DFT results

DFT (r2SCAN) predicts that a Ca₂O₄Ti(111) slab (space group Fddd) (terminated by Ca over O) has an isotropic part of the surface stress tensor (positive for tension) of 0.1 N/m. r2SCAN with HSE06 band edges gives Si at the Ga position (Si_{Ga}) in GaMg₂N₄P (space group Pmn2₁) (at the chemical potential limit most favorable to the defect) a defect formation energy at mid-gap of 0.70 eV. DFT (r2SCAN) predicts that a B₄NdOs₄(110) slab (space group P4₂/n) (terminated by Nd over B, Os and B) has a work function of 2.29 eV. DFT (r2SCAN) gives a LaPdTl(101̄0) slab (space group P6̄2m) (terminated by a half layer of LaPdTl over Tl) an isotropic part of the surface stress tensor (positive for tension) of 0.8 N/m. hybrid DFT (HSE06) predicts that interstitial Ga in Ga2S3 (space group Imm2) has a (3+/1+) thermodynamic transition level above the valence band edge of 1.13 eV, a (3+/1+) thermodynamic transition level below the conduction band edge of 1.45 eV, a (1+/1-) thermodynamic transition level above the valence band edge of 2.00 eV, a (1+/1-) thermodynamic transition level below the conduction band edge of 0.58 eV, a (1-/3-) thermodynamic transition level above the valence band edge of 2.49 eV and a (1-/3-) thermodynamic transition level below the conduction band edge of 0.09 eV. DFT (r2SCAN) predicts that the (101) surface of Ca5Zn3 (space group I4/mcm) (ending in Ca over Ca and Zn) has a work function of 2.67 eV. RPA+ on HSE06's orbitals gives a Frenkel defect on the F sublattice of fluorite-type strontium fluoride an E_form for widely separated, fully ionized defects of 2.36 eV. DFT (r2SCAN) gives a beta-iron monoboride(210) slab (space group Pnma) (terminated by B over Fe) an isotropic part of the surface stress tensor (positive for tension) of 4.5 N/m. DFT (r2SCAN) predicts that an O₆Rh₃Y(100) slab (space group Cmmm) (terminated by 2 O over 2 Rh and, on the other side, terminated by YRhO₂ over 2 O) has a surface energy averaged over both terminations of 1.82 J m-2 and a directionally averaged mean tensile surface stress f of 1.2 N/m. DFT (r2SCAN) gives a Ca₅Ir₃O₁₂(101̄0) slab (space group P6̄2m) (terminated by O over O and CaIr) a μ_loc (topmost Ir atoms) of 0.76 Bohr magnetons. DFT (r2SCAN) gives a BiO₄Y(111) slab (space group P2/c) (terminated by a half layer of O over O, a half layer of O and O) a position of filled surface states above the valence band edge of 1.10 eV and an isotropic part of the surface stress tensor (positive for tension) of -0.2 N/m. DFT (r2SCAN) gives a random alloy of MnAl0.25Mg0.75Ge (space group P4/nmm) an average Mn–Al nearest-neighbor distance of 2.81 angstrom, an average Mn–Mg nearest-neighbor distance of 2.95 angstrom, an average Al–Ge nearest-neighbor distance of 2.81 angstrom and an average Mg–Ge nearest-neighbor distance of 2.84 angstrom.